- tetragonal NiLiTlF₄ [I4mm, #107]: PET-OMat-S (machine-learned potential) second-order elastic constant C11 89.12 GPa, second-order elastic constant C12 25.05 GPa, second-order elastic constant C13 13.41 GPa, second-order elastic constant C33 43.01 GPa, second-order elastic constant C44 -4.96 GPa